Calculated properties

When ordered Ge1.5Si1.5N4 [P-6, hexagonal] (+0.5% strain applied along the [0001] axis) is calculated with DFT (PBEsol) (remark: without LO-TO splitting), the highest zone-center phonon is 974 cm⁻¹.